{"compound": "CuLi2PS4", "space_group": "I-42m, no. 121", "method": "PBEsol", "average volume per atom [Å^3/atom]": 17.9}
{"compound": "KLi3S2", "space_group": "R-3m", "method": "PBEsol", "average volume per atom [Å^3/atom]": 18.2}
{"compound": "r-BN", "space_group": "R3m, no. 160", "system": "+3% shear strain between [1-100] and [11-20]", "method": "HSE06+BSE", "Eb (lowest direct exciton) [eV]": 0.854, "E_opt (first bright exciton) [eV]": 5.158, "BSE refractive index at 589 nm": 2.201, "experiment": "unstrained BN (hBN, P63/mmc): exciton binding energy 149 meV (single crystal, optical absorption and cathodoluminescence); unstrained BN (phase not stated): refractive index 2.117 (at 589 nm, 4-coordinate polymorph)"}
{"compound": "H6VO3F3", "space_group": "R3m", "system": "at 1.5 GPa", "method": "v2-sregTM", "remark": "doubtful", "directional harmonic mean hole mass ⟨1/mh*⟩⁻¹ [m₀]": 5.712}
{"compound": "Mn-Co-Fe-Ni compound MnCoFe2Ni2", "space_group": "P2/m, no. 10", "method": "PBEsol", "min. optical phonon freq. at Γ (imag. as negative) [cm-1]": 138.0}
{"compound": "CCr4OZn2", "space_group": "P-3m1, no. 164", "method": "PBEsol", "remark": "not the ground state; doubtful", "DOS within ~0.2 eV of EF [states/eV per atom]": 1.042, "shear modulus (VRH average) [GPa]": 114.6, "aggregate Young's modulus Y (VRH) [GPa]": 288.2, "C11 [GPa]": 329.7, "C12 [GPa]": 91.68, "C13 [GPa]": 149.8}
{"compound": "Cd7HgSeTe7", "space_group": "R3m, no. 160", "method": "PBEsol", "formation energy from the elements [eV atom⁻¹]": -0.36}
{"compound": "platinum silver oxide (PtAgO2)", "space_group": "P2/m, no. 10", "method": "vdW-DF2", "shear modulus (VRH average) [GPa]": 32.47, "aggregate Young's modulus Y (VRH) [GPa]": 88.41, "Poisson's ratio (Hill)": 0.361, "vL (polycrystal) [km s⁻¹]": 4.031, "transverse sound velocity vt of the polycrystalline aggregate [km s⁻¹]": 1.879}
{"compound": "LaFeSnN", "space_group": "P4/nmm", "system": "spins ferromagnetic", "method": "r²SCAN", "DOS within ~0.4 eV of EF [states/eV per atom]": 0.317, "near-EF spin polarization [%]": -13.26, "maximum site-projected spin moment [μB]": 2.695}
{"compound": "Y-Cu-Bi compound Y2Cu4Bi5", "space_group": "I4/mmm, no. 139", "system": "on the lattice of Y2Cu4Sb5", "method": "PBEsol", "DOS within ~0.4 eV of EF [states/eV per atom]": 0.293}
{"compound": "La-Zn compound LaZn5", "space_group": "F-43m, no. 216", "method": "r²SCAN", "crystallographic density Dx [g/cc]": 6.994, "⟨dNN⟩ [Å]": 2.843, "lattice constant a [Å]": 7.619, "average distance from the Zn site to its first coordination shell [Å]": 2.894}
{"compound": "chalcopyrite MgP2Si", "space_group": "I-42d, no. 122", "system": "-3% uniaxial strain along [110]", "method": "r²SCAN", "directional harmonic mean hole mass ⟨1/mh*⟩⁻¹ [m₀]": 0.392, "E_strained − E_unstrained [meV per atom]": 5.415, "stress along the uniaxial loading direction (positive for tension) [GPa]": -2.796}